Computed values

Ba4ZnAl (P4/mmm), neutral Ba interstitial, 24-atom cell, from the pure elements by optB86b-vdW (remark: doubtful: it includes the strain energy of another functional's geometry) → defect formation enthalpy ΔHf 1.0 eV
trigonal KV₂Cl₆ (P3̄1m) by SevenNet-0 (machine-learned potential) → mean atomic volume 28 Å^3/atom
cubic MgRuIrGe (110) (F4̄3m), 4.3 Å film by MS1 → vacuum work function 4.2 eV
LaLu3Al4O12 (Im-3m) by r²SCAN → calculated bandgap 3.7 eV
orthorhombic InGa₂AlAs₄ (Amm2), neutral V_Ga center, 64-atom cell, from the pure elements by r²SCAN+SOC (remark: doubtful: it includes the strain energy of another functional's geometry) → defect formation enthalpy ΔHf 3.7 eV
monoclinic Pb₆SnSe₄Te₃ (Cm), neutral V_Pb center (site 1 of 6), 42-atom cell by SOGGA11-X → calculated largest eigenvalue gap in the neighborhood of the Fermi level 1.075 eV
Ti5MnPt6 (Immm), (001) surface, 5.9 Å film by BEEF-vdW (remark: doubtful) → magnetic moment 0.2 μB per atom
monoclinic Ba₄Ga₂O (P2₁/m), Si_Ga center (7-fold site), 1 in 8 by r²SCAN → lattice parameter along the a axis 8.062 angstrom, unit cell dimension b 7.429 angstrom, lattice constant c 8.788 angstrom, mean dopant–nearest-neighbour distance 2.611 angstrom, lattice volume change on a per-atom basis -1.276 %
MoPt₂Si₂Ge, (010)-oriented film, about 9 Å thick (on the ordered crystal's own axes) by GGA-PBEsol → vacuum work function 4.2 eV
tetragonal Pt₈Te (I4/mmm) by r²SCAN → formation energy from the elements 0.0 eV per atom
tetragonal Zr₂RuZn (P4/mmm) by GGA-PBEsol (remark: doubtful) → avg. Fermi velocity vF 3.477 10⁵ m/s
monoclinic SnPt₃S₈ (P2/m), two-dimensional structure, 2 layers by HSE06+D3 → calculated bandgap 2.1 eV